DFT results

According to r²SCAN, a Ga atom (bonded to 4 O; 3.48 Å from the defect) at an O vacancy holding two H (charge +2; as one H on metal and a hydroxyl; the missing O was bonded to 3 Ga; nearest metals Ga at 1.8 Å, Ga at 1.9 Å, Ga at 2.3 Å, Ga at 3.0 Å and Ga at 3.7 Å) in amorphous form of Ga2O3 (remark: such values missed their lab check; a learned potential made the glass) has a ⁷¹Ga QCC (C_Q) of -21.2 MHz and a η_Q of 0.73. At the r²SCAN level, a Ga atom (bonded to 4 O; 2.86 Å from the defect) at an O vacancy (charge 0; the missing O was bonded to 1 In and 2 Ga; nearest metals Ga at 1.4 Å, In at 2.0 Å, Ga at 2.7 Å, Ga at 2.9 Å and Ga at 3.3 Å) in a-InGaO (In:Ga = 1:5) (remark: such values missed their lab check; a learned potential made the glass) shows a ⁷¹Ga QCC (C_Q) of 26.0 MHz and a η_Q of 0.70. At the LAK on r2SCAN geometries level, a Ga atom (bonded to 4 O; 3.85 Å from the defect) at an O vacancy (charge +2; the missing O was bonded to 2 Ga and 1 Zn; nearest metals Ga at 2.1 Å, Ga at 2.5 Å, Zn at 2.6 Å, Ga at 2.9 Å and Ga at 3.3 Å) in a-GaZnO (Ga:Zn = 5:1) (remark: such values missed their lab check; a learned potential made the glass; includes a lasting rearrangement of the glass) shows a ⁷¹Ga QCC (C_Q) of 26.9 MHz.